Simulation summary

We ran LDA on the (100) surface of PuCu2Si2 (I4/mmm) (7.9 Å film) (remark: not the ground state) and found that its work function is 4.23 eV.

We ran rev-vdW-DF2 on a 2D form of TiSn₂Se₆ (C2/m) (number of layers: 1) and found that its work function is 5.90 eV.

We ran HSE06 on the (100) face of YTaGe (P4/nmm) (film thickness 10.0 Å) and found that its work function is 3.83 eV.

When the (100) face of SrPdZnSn₂ (P4/nmm) (film thickness 6.8 Å) is calculated with r²SCAN+D3(BJ), the work function is 3.88 eV.

When a (112̄0)-oriented slab of BaYZn₂Ge₂ (slab thickness of about 8 Å, indexed in the ordered cell, Zn atoms nearest the surface replaced with Li) is calculated with HSE06, the work function is 2.72 eV.

When the (100) face of MoPd₂ (Cmcm) (film thickness 4.1 Å) is calculated with PBEsol, the work function is 5.31 eV.

When the (112̄0) face of NbCrGaC (P6₃mc) (film thickness 7.5 Å) is calculated with HSE06 (remark: doubtful: the cells may be in different spin or electronic states, so their differences needn't come from the stated change), the work function is 3.67 eV.

We ran PBEsol on the (100) face of TaIr₅ (Cmmm) (film thickness 7.7 Å) and found that its work function is 5.18 eV.

When a Zn-on-Au substitution (ZnAu) in a sheet of Au₂BrI (doped with 12.5% zinc) is calculated with PBEsol (remark: doubtful), the work function is 4.28 eV.

We ran HSE06 on the (001) face of Co₄CuSe₈ (F4̄3m) (film thickness 14.6 Å) and found that its work function is 5.87 eV.

When the (110) face of Hf₄CuZn₃ (P4/mmm) (film thickness 11.4 Å) is calculated with r²SCAN+D3(BJ), the work function is 4.29 eV.

When the (110) face of Ta₃Ni₂ (I4/mmm) (film thickness 6.7 Å) is calculated with PBEsol, the work function is 4.65 eV.

We ran optB88-vdW on the (110) surface of TaRu3Si2 (P4/mmm) (8.2 Å film) and found that its work function is 5.06 eV.

When the (110) face of Ba₂SrCa (F4̄3m) (film thickness 6.6 Å) is calculated with PBEsol, the work function is 2.48 eV.

We ran r²SCAN+SOC on the (0001) face of Pt₃Sn (P6₃/mmc) (film thickness 9.2 Å) and found that its work function is 5.18 eV.

We ran rev-vdW-DF2 on the (100) face of Sr₂InSn (P2₁/m) (film thickness 18.7 Å) and found that its work function is 3.19 eV.

When the (112̄0) face of Ti₂VC (P6₃/mmc) (film thickness 7.3 Å) is calculated with vdW-DF3-opt2, the work function is 3.63 eV.

When the (001) face of MgPd₇Sb₂As₂ (C2/m) (film thickness 15.0 Å) is calculated with r²SCAN, the work function is 4.84 eV.

When the (100) face of Ir₃RhAl₄ (I4/mmm) (film thickness 10.6 Å) is calculated with r²SCAN+SOC, the work function is 5.07 eV.

We ran r²SCAN+rVV10 on the (110) face of LaYAl₂ (P4/mmm) (film thickness 10.3 Å) and found that its work function is 3.00 eV.

We ran HISS on the (101̄0) face of Zr₃PdAu₂Zn₃ (P6̄2m) (film thickness 19.3 Å) and found that its work function is 4.19 eV.

When the (110) face of Hf₂TiNi (P4/mmm) (film thickness 4.4 Å) is calculated with SG4, the work function is 3.81 eV.

We ran r²SCAN+SOC on the (110) face of MgRhPdZn (F4̄3m) (film thickness 6.4 Å) and found that its work function is 4.41 eV.

When the (0001) surface of Ta3W (R-3m) (5.6 Å film) is calculated with r²SCAN, the work function is 3.75 eV.